Calculated properties

Within DFT-PBEsol, the band of the umbrella of CH3 bonded to N (6 modes per cell) at the reacting site after the step O-SiMe3* + Sn(NMe2)4 → O-Sn(NMe2)3* + SiMe3(NMe2) (earlier: SiMe3(NMe2) binds at O-H and loses NMe2 as HNMe2) on hydroxylated (101) face of α-cristobalite SiO2 with 4.9 OH nm⁻² present as single silanols (cell covering 1.6 square nanometres) (remark: such values missed their lab check in r2SCAN+rVV10; the product may have lower forms) is found to have a harmonic freq. (intensity-weighted avg.) of 1379 1/cm.
A pair of substitutional nickel (replacing ruthenium) and interstitial oxygen atoms in hexagonal elemental ruthenium (space group P63/mmc) (periodic simulation cell of 96 sites) was studied in RPBE on rescaled r²SCAN geometries (remark: not checked against measurements), where its maximum binding energy among the configurations examined (attraction positive) equals 0.620 eV.
V_O+H near the SiO2/4H-SiC polar-face interfaces (5.0 Å into a-SiO2 from interface 1, SiO2/4H-SiC(0001) (Si face)) was studied in TASK (remark: one site in one model; one charge is only metastable; the passivant doesn't stay bonded at the defect; its depth differs with its charge; the same calculation in HSE06 missed its lab check), where its defect level (+3/+2) above E_V of 4H-SiC equals -0.05 eV, its defect level (+3/+1) above E_V of 4H-SiC equals -1.87 eV and its defect level (+2/+1) above E_V of 4H-SiC equals -3.69 eV.
Within transition-state theory with Eckart tunneling on ωB97M-V//ωB97X-D3(BJ), the protolytic elimination of CH3OH from Hf(CH3O)4 + CH3SH to form Hf(CH3O)3(CH3S) in the gas phase (remark: this method missed its lab check on rates) is found to have a log10 P_rxn (per collision, T = 100 °C, high-pressure limit) of -7.6, a log10 P_rxn (per collision, T = 200 °C, high-pressure limit) of -7.0, a log10 P_rxn (per collision, T = 300 °C, high-pressure limit) of -6.6 and a log10 P_rxn (per collision, T = 400 °C, high-pressure limit) of -6.2.
P_Nb at the 1/2⟨111⟩ edge dislocation in cubic columbium (space group Im-3m) (b = 1/2⟨111⟩, line direction ⟨112⟩, slip plane (110), defect spacing of 8.0 Å along the line) was studied in DFT-PBEsol (remark: the same calculation in r2SCAN missed its lab check in other metals), where its dislocation binding energy E_b (E_b > 0 means attraction) equals 1.13 eV.
Within DFT (r2SCAN), cleavage along a (-111) plane decorated with H interstitials in monoclinic hafnium dioxide (space group P21/c) (baddeleyite (monoclinic), a < b < c, β = 100°, 4.57 H/nm² (2 per primitive surface cell), charge-neutral cell, cleaved between planes 0.67 Å apart, O-terminated on both faces) is found to have a rigid decohesion energy at an opening of 2.2 Å of 2.899 J m⁻² and an unrelaxed cleavage energy at full separation of 3.117 J m⁻².
Within r²SCAN+rVV10, a vacuum-separated Hf0.5Zr0.5O2 (001) slab containing 2 cation layers and constructed from the monoclinic structure (space group P21/c) (Hf and Zr ordered in alternating planes, 2 × (O → 2 F) per face per 27 Å² surface cell) (remark: not checked against measurements; the bare film is only metastable) is found to have a reaction energy relative to the bare film per O replaced by 2 F, consuming HF and releasing H2O (negative if favorable) of -2.590 eV and a Δ(E_vac − E_VBM) relative to the bare film (bulk VBM, mean of the two faces) of 2.30 eV.
gaseous SiFClBr2 (name: dibromochlorofluorosilane) was studied in binary-encounter-Bethe (BEB) theory on G0W0 levels//ωB97X-D3(BJ) (remark: not checked against measurements), where its Maxwell-averaged electron ionisation rate coefficient ⟨σv⟩ at T_e = 2 eV equals 2.5e-16 m³/s, its Maxwell-averaged electron ionisation rate coefficient ⟨σv⟩ at T_e = 3 eV equals 2.5e-15 m³/s, its Maxwell-averaged electron ionisation rate coefficient ⟨σv⟩ at T_e = 5 eV equals 1.8e-14 m³/s and its Maxwell-averaged electron ionisation rate coefficient ⟨σv⟩ at T_e = 10 eV equals 1e-13 m³/s.
Cu diffusion along the Σ13 (510)[001] symmetric tilt grain boundary in fcc Al was studied in DFT-PBEsol (remark: the same calculation in r2SCAN missed its lab check; may depend on the cell's width), where its sum of migration energy along [1-50] and any defect formation energy equals 1.47 eV, its activation energy in the easiest direction minus the bulk value equals -0.92 eV and its Q_gb − Q_v + E_seg (minimum over directions, E_seg < 0 for segregation) equals -1.50 eV.
Within G0W0@ωB97X-D3(BJ)//ωB97X-D3(BJ), gaseous AlCp (name: (cyclopentadienyl)aluminium) (remark: not checked against measurements) is found to have an E_B of occupied level 8 (numbered from the HOMO, degenerate levels grouped) of 22.8 eV and an E_B of occupied level 9 (numbered from the HOMO, degenerate levels grouped) of 27.4 eV.
The beryllium-hydrogen pair (Be_C–H_i) in diamond (carbon) (charge 0, spin 1/2, about Cs symmetry, nucleus: H with 1 C at 1.10 Å and 1 Be at 1.25 Å, part of the defect, 1.65 Å from the atom with the most spin) was studied in DD-PBE0 on HSE06 geometries (remark: probably depends on the cell's size), where its isotropic hyperfine constant a of the ¹H nucleus equals -21.3 MHz, its electron–nuclear dipolar coupling A_dip of ¹H (A∥ = A_iso + 2A_dip) equals 14.1 MHz and its Voronoi spin population of the atom equals 0.027 electrons.
The lithium-yttrium pair (Li_Al–Y_Al) in wurtzite aluminium nitride (space group P63mc) (charge -2, atom: Li with 4 N at 1.99 to 2.12 Å, part of the defect) was studied in PBEsol ΔSCF on r²SCAN geometries (remark: such values missed their lab check, which had only other elements), where its ΔE_B(Li 1s) relative to Li_Al (q = -2) equals 0.07 eV.